PBEsol gives Ta5Mo3 intermetallic in P4/mmm (remark: doubtful: it relaxed to a cell whose proportions differ from the given one's by over 8%) a bulk modulus of 233 GPa.

PET-OMat-S (machine-learned potential) gives Sc5PdGe4 in P4/mmm a bulk modulus of 80 GPa.

PBEsol predicts that the scandium silver telluride ScAgTe2 in P3m1 has a bulk modulus of 55 GPa.

r2SCAN predicts that chalcopyrite SnCdAs2 has a bulk modulus of 55 GPa.